## Mg5In6Bi (Immm)
r²SCAN results
PDOS(EF) of indium 5s orbitals per eV per atom of In: 0.12
PDOS(EF) of indium 5p orbitals per eV per atom of In: 0.42
PDOS(EF) of bismuth 6s orbitals per eV per atom of Bi: 0.043
PDOS(EF) of bismuth 6p orbitals per eV per atom of Bi: 0.62

## NaBi6O4(AsO4)4 (P-1)
r²SCAN results
PDOS(EF) of bismuth 6s orbitals per eV per atom of Bi: 0.25
PDOS(EF) of bismuth 6p orbitals per eV per atom of Bi: 0.092
PDOS(EF) of arsenic 4s orbitals per eV per atom of As: 0.001
PDOS(EF) of arsenic 4p orbitals per eV per atom of As: 0.012
PDOS(EF) of oxygen 2p orbitals per eV per atom of O: 0.37